When the reaction O-AlEt2* + H → O-AlEt* + C2H6 (ligand's removal by a hydrogen atom; following O-H* + AlEt3 → O-AlEt2* + C2H6; the grafted Al is bonded to one O and one OH of the surface) on α-cristobalite SiO2(101) with a single-silanol surface concentration of 4.9 × 10¹⁴ cm⁻² (A_cell = 1.63 nm²) is calculated with transition-state theory on rev-vdW-DF2//r²SCAN+rVV10 (remark: not checked against measurements), the decadic logarithm of the rate of passage over the barrier (s⁻¹ per empty site) starting from gas at 1 Torr and 100 °C is -3.1, the decadic logarithm of the rate of passage over the barrier (s⁻¹ per empty site) starting from gas at 1 Torr and 200 °C is -1.2, the decadic logarithm of the rate of passage over the barrier (s⁻¹ per empty site) starting from gas at 1 Torr and 300 °C is 0.0 and the decadic logarithm of the rate of passage over the barrier (s⁻¹ per empty site) starting from gas at 1 Torr and 400 °C is 0.9.